CaPd<sub>2</sub>Au<sub>4</sub> (I4/mmm) by MACE-MPA-0 (machine-learned potential) -> incompressibility 102 GPa
Mo<sub>2</sub>BC (Cmcm) by hybrid DFT (HSE06) -> average DOS within approximately ±0.4 eV of the Fermi level 0.297 states/eV per atom
antiperovskite Mn<sub>4</sub>N (Pm-3m) by HSE03 -> average DOS within approximately ±0.4 eV of the Fermi level 0.585 states/eV per atom, spin polarisation near the Fermi level -85.25 %, highest spin magnetic moment among all atomic sites 4.189 Bohr magnetons; vs experiment: ordered moment = 3.9 μB (for Mn, corner Mn site)
ordered YIn<sub>0.2</sub>Al<sub>0.8</sub> (P4/mmm), (110) face, 10.1 Å thin film by SOGGA (remark: doubtful: it includes the strain energy of another functional's geometry) -> specific surface energy 1.26 J/m²
zinc-blende BAs by DFT (r2SCAN) -> a-axis length 4.784 Å; vs experiment: a = 4.777 Å
Pb<sub>2</sub>Sn<sub>2</sub>S<sub>3</sub>Se (R-3m) by DFT (PBEsol) -> softest optical mode frequency at q = 0 (negative if unstable) 39.58 cm-1
YSc<sub>4</sub>AlN<sub>6</sub> (C2/m), Al<sub>Sc</sub><sup>0</sup> (site 2 of 2), 36 atoms per supercell by DFT (r2SCAN) -> mean outward relaxation of the nearest neighbours around the defect -0.064 Å
Ti2C (Fd-3m) by PBEsol+DMFT -> largest lasting magnetic moment of any d shell in the paramagnetic regime 0.065 Bohr magnetons, maximum equal-time d-shell moment 1.566 Bohr magnetons
CaZnAl (Imm2), (100) surface, 6.8 Å film by DFT (PBEsol) -> calculated electronic band gap 0.00 eV
cotunnite HfO<sub>2</sub>, (010) face, 9.9 Å thin film by DFT (r2SCAN) -> EA 3.35 eV; vs experiment: HfO2 (phase not stated): electron affinity = 2.5 eV
YPd<sub>4</sub>Zn<sub>8</sub> (C2/m), Zn<sub>Pd</sub><sup>0</sup>, 26-atom simulation cell, with respect to the elemental phases by SevenNet-0 (machine-learned potential) -> energy of formation 0.91 eV
MoCoNi<sub>2</sub>Si<sub>5</sub> (Imm2), (010) face, 3.8 Å thin film by DFT-LDA (remark: doubtful: it includes the strain energy of another functional's geometry) -> specific surface energy 2.07 J/m²
Na<sub>3</sub>LiNpO<sub>5</sub> (Cm) by hybrid DFT (HSE06) -> calculated electronic band gap 4.10 eV
Sc<sub>6</sub>MoAs<sub>2</sub> (P-62m), Mn<sub>Sc</sub> (12-fold site), 1/18 substitution by DFT (r2SCAN) -> a-axis length 7.253 Å, cell parameter along the c axis 4.023 Å, mean distance between the dopant and its 12 nearest neighbours 3.012 Å, change in average atomic volume -1.371 %
Y<sub>4</sub>AsSe<sub>3</sub> (Pm-3m), As<sub>i</sub><sup>0</sup>, 32 atoms per supercell by HISS -> average DOS within approximately ±0.4 eV of the Fermi level 0.305 states/eV per atom
InAsS3 (Pnma), Si substituting for As, 1 in 8 by rVV10 (remark: doubtful) -> energy of substitution 0.24 eV
RhCu (I41/amd), (001) surface, 11.1 Å film by HSE12 (remark: doubtful: it includes the strain energy of another functional's geometry) -> specific surface energy 2.11 J/m²
LaBi<sub>3</sub>, (100)-oriented slab, ~9 Å thick ({110} of the parent tetragonal lattice), outermost Bi replaced by Pb by DFT (r2SCAN) -> work function 3.49 eV
ZrPd<sub>2</sub>In (P4/mmm), (110) face, 9.6 Å thin film by LDA (VWN) -> average DOS within approximately ±0.2 eV of the Fermi level 0.689 states/eV per atom
VWCr<sub>2</sub> (P4/mmm), v<sub>V</sub><sup>0</sup>, 32 atoms per supercell by DFT (PBEsol) -> average DOS within approximately ±0.4 eV of the Fermi level 0.827 states/eV per atom
FeCoNi<sub>4</sub> (Pmm2), (110) face, 4.0 Å thin film by DFT (r2SCAN) (remark: doubtful) -> spin polarisation near the Fermi level -71.65 %
RhPd<sub>4</sub>Zn<sub>5</sub> (P4/mmm), (101) face, 5.9 Å thin film by HISS -> average DOS within approximately ±0.2 eV of the Fermi level 0.260 states/eV per atom
Ca3WN3 (P63/m), C substituting for N, 1 in 12 by DFT (r2SCAN) -> energy of substitution 1.91 eV
RbMgSb (P4/nmm), (100) face, 21.8 Å thin film by HSEsol+SOC -> EA 2.29 eV